Computed values

PET-OMAD-S (machine-learned potential) predicts that a neutral missing In atom (v_In) (next to 12 Cu, 3 In and 1 Mg) in MgCu8In3 [#156] (36-atom supercell, referenced to the pure elements) has a formation energy of 1.26 eV. optB88-vdW predicts that Si substituting for Ti in Ti3InN [Pm-3m] (1 in 24) (remark: doubtful) has a net spin moment of the cell of 0.007 μB. PBEsol gives the (0001) surface of Ca2Pd6Si [R-3m] (20.2 Å film) a work function of 4.56 eV. PBEsol predicts that Zr2V3Ir [R-3m] has a bulk modulus of 192 GPa. PBEsol predicts that substitutional Pb on the Bi site (Pb_Bi) in BiTeO3I [#14] (1/4 substitution) has a net spin moment of the cell of 1 μB and a largest spin moment on one atom of 0.310 μB. r2SCAN predicts that a (100) slab of Cu2InAlTe4 [#82] (12.2 Å thick) has an electron affinity of 3.67 eV. HSE06 gives neutral Te on the Se site (Te_Se) in a sheet of In2TeSe (36-atom supercell, referenced to the pure elements) (remark: doubtful: it includes the strain energy of another functional's geometry) a formation energy of 0.27 eV. HSE06 predicts that substitutional Zr on the Ti site (Zr_Ti) in cubic titanium trialuminide (1/8 substitution) has a substitution energy of -0.36 eV. r2SCAN gives the (110) surface of ScPtPdIn [F-43m] (4.6 Å film) a work function of 3.89 eV. r2SCAN+D4 predicts that substitutional F on the O site (F_O) in La4Cu2O [#139] (1/5 substitution) has a density of states within about 0.4 eV of the Fermi level of 0.759 states/eV per atom. HISS gives the (100) surface of NbNi2Si2 [I4/mmm] (5.4 Å film) a density of states within about 0.2 eV of the Fermi level of 0.545 states/eV per atom. SevenNet-0 (machine-learned potential) predicts that a neutral Si vacancy in CaPd2GeSi [P4/nmm] (40-atom cell, from the pure elements) has a formation energy of 1.87 eV.